| formula | symmetry | theory | mean Sr Bader volume [Å3] | mean Mg Bader volume [Å3] | mean Ge Bader volume [Å3] |
|---|---|---|---|---|---|
| orthorhombic Ge₃Mg₅Sr | Cmcm, no. 63 | r²SCAN | 22.6 | 7.3 | 49.3 |